Computed values

Crystal & Case & Theory & Remark & log10 of the reverse rate constant in s⁻¹ at 300 °C, per site at unit coverages \\
\hline
reaction Rh(hfac)(CO)2* → Rh(CO)2* + hfac* on Rh(111) precovered with 2.5 I per nm² & 1.57 nm² cell, hfac: hexafluoroacetylacetonate & harmonic transition-state theory on RPBE//rev-vdW-DF2 & a ligand is bound by another atom than usual; the barrier may be too high, as the path starts above the reactants' lowest state & 5.2 \\